DFT results

Crystal	System	Theory	Remark	Result
hexagonal WSe$_2$ (0001) covered by hexagonal Nb$_5$N$_6$ (0001)	-	r²SCAN+rVV10 with HSE06 band edges	this method failed a lab check: a barrier's change between two metals on one substrate	Schottky barrier height for electrons 0.49 eV; Schottky barrier height for holes 0.93 eV
Sc$_5$Sn$_3$/AlGaSb$_2$ (110) metal-semiconductor junction	-	r²SCAN with HSE06 band edges	this method failed its lab check	Schottky barrier height for electrons 0.37 eV; Schottky barrier height for holes 0.47 eV
cubic SiC$_2$N$_4$ (111) covered by tetragonal TiAl (101)	-	r²SCAN+rVV10 with HSE06 band edges	this method failed a lab check: a barrier's change between two metals on one substrate	Schottky barrier height for electrons 2.45 eV; Schottky barrier height for holes 3.11 eV
amorphous LaYO3 on monolayer WS2	-	r²SCAN with hybrid band edges	a learned potential made the glass; this method failed its lab check	ΔE$_c$ (insulator relative to the semiconductor) 3.255 eV; ΔE$_v$ (barrier for holes) 0.04 eV
Ta2C on Ga2AsP(001)	-	r²SCAN with HSE06 band edges	this method failed its lab check	Schottky barrier height for electrons 0.81 eV; Schottky barrier height for holes 1.00 eV
Os/Ga$_2$AsSb (110) metal-semiconductor junction	-	r²SCAN with HSE06 band edges	this method failed a lab check: a barrier's change between two contacts on one III–V crystal; this method failed a lab check: a barrier's change between two nitrides or other such compounds on Si or Ge	Schottky barrier height for electrons 0.15 eV; Schottky barrier height for holes 0.26 eV
PdCu$_3$/AlGaN$_2$ (000$\bar{1}$) metal-semiconductor junction	-	r²SCAN with HSE06 band edges	this method failed its lab check	Schottky barrier height for electrons 2.87 eV; Schottky barrier height for holes 1.32 eV
NiGa/ZnSe (001) metal-semiconductor junction	-	r²SCAN with HSE06 band edges	this method failed a lab check: a barrier's change between two contacts on one III–V crystal; this method failed a lab check: a barrier's change between two nitrides or other such compounds on Si or Ge	Schottky barrier height for electrons 0.90 eV; Schottky barrier height for holes 1.39 eV
monolayer MoSSe (Se side down) on Ti(0001)	-	r²SCAN+rVV10 with HSE06 band edges	this method failed a lab check: a barrier's change between two contacts, against spectra	Schottky barrier height for electrons 0.89 eV; Schottky barrier height for holes 1.057 eV
LaIr$_5$/Ge (110) metal-semiconductor junction	-	r²SCAN with HSE06 band edges	this method failed its lab check	Schottky barrier height for electrons 0.55 eV; Schottky barrier height for holes 0.11 eV
Au$_2$Bi/Si (110) metal-semiconductor junction	-	r²SCAN with HSE06 band edges	this method failed its lab check	Schottky barrier height for electrons 0.78 eV; Schottky barrier height for holes 0.34 eV
P6/mmm TaB2(10-11) on P3121 BaZnO2(10-10)	-	r²SCAN+rVV10 with HSE06 band edges	this method failed a lab check: a barrier's change between two metals on one substrate	Schottky barrier height for electrons 1.59 eV; Schottky barrier height for holes 2.39 eV
perovskite GdGaO$_3$ (001) covered by rhombohedral PdCoO$_2$ (0001)	-	r²SCAN+rVV10 with HSE06 band edges	this method failed a lab check: a barrier's change between two metals on one substrate; 4f levels left out	Schottky barrier height for electrons 3.00 eV; Schottky barrier height for holes 2.82 eV
HfH$_2$/AlGaN$_2$ (0001) metal-semiconductor junction	-	r²SCAN with HSE06 band edges	this method failed its lab check	Schottky barrier height for electrons 0.92 eV; Schottky barrier height for holes 3.26 eV
VNi$_2$Ga/Cd$_2$SeTe (110) metal-semiconductor junction	-	r²SCAN with HSE06 band edges	this method failed its lab check	Schottky barrier height for electrons -0.24 eV; Schottky barrier height for holes 1.34 eV
Pt$_2$Si/GaN (0001) metal-semiconductor junction	-	r²SCAN with HSE06 band edges	this method failed its lab check	Schottky barrier height for electrons 0.84 eV; Schottky barrier height for holes 2.32 eV
Ga substituting for Si at the Ag(111)/Si(111) interface	sheet concentration of 1.95×10¹⁴ atoms/cm²	HSE06	another sort of site lies lower; an idealized interface; the same calculation in r2SCAN failed its lab check	Φ$_{Bn}$ 0.87 eV; Schottky barrier height to p-type material, φ$_{Bp}$ 0.28 eV
Sc$_5$Si$_3$/ZnO (0001) metal-semiconductor junction	-	r²SCAN with HSE06 band edges	this method failed its lab check	Schottky barrier height for electrons -0.14 eV; Schottky barrier height for holes 2.64 eV
P63/mcm Ti5Si3(0001) on Fd-3m C(111)	-	r²SCAN+rVV10 with HSE06 band edges	this method failed a lab check: a barrier's change between two metals on one substrate	Schottky barrier height for electrons 3.98 eV; Schottky barrier height for holes 1.32 eV
Zr$_2$Ga/BeTe (001) metal-semiconductor junction	-	r²SCAN with HSE06 band edges	this method failed its lab check	Schottky barrier height for electrons 1.75 eV; Schottky barrier height for holes 0.66 eV
Er on CdS(10-10)	-	r²SCAN with HSE06 band edges	this method failed a lab check: a barrier's change between two contacts on one III–V crystal; this method failed a lab check: a barrier's change between two nitrides or other such compounds on Si or Ge; 4f levels left out	Schottky barrier height for electrons -0.12 eV; Schottky barrier height for holes 2.29 eV
ScB2 on GaN(10-10)	-	r²SCAN with HSE06 band edges	this method failed its lab check	Schottky barrier height for electrons 0.95 eV; Schottky barrier height for holes 2.21 eV
Zr2Si on Si(110), with segregated Sb	-	r²SCAN with HSE06 band edges	this method failed its lab check	Schottky barrier height for electrons 0.24 eV; Schottky barrier height for holes 0.88 eV
WP$_2$/GaN (10$\bar{1}$0) metal-semiconductor junction	-	r²SCAN with HSE06 band edges	this method failed its lab check	Schottky barrier height for electrons 0.35 eV; Schottky barrier height for holes 2.81 eV